At the r²SCAN level, monoclinic Mo13O33(101) (C2, monoclinic) shows a surface energy of 0.68 J/m².
At the r2SCAN+rVV10 level, Ta4MoS10 (Cm) shows a volume of 19.2 Å³ per atom.
At the the study of adsorption in HSE06 (starting from r2SCAN's structures) level, the (100) surface of GeSi7 (P-43m) shows an adsorption energy of CO by HSE06 of -0.85 eV.
At the r²SCAN level, cubic AlAuV6(110) (Pm-3, cubic) shows a surface energy of 2.53 J/m².